According to r²SCAN, the (100) surface of Ga2BN2P in Imm2 (6.4 Å film) has a surface energy of 1.18 J/m2.

According to r2SCAN+SOC, a (100) slab of monoclinic Sc5AsTe5 in C2/m (12.0 Å thick layer) (remark: doubtful: it includes the strain energy of another functional's geometry) has a surface energy of 0.97 J/m2.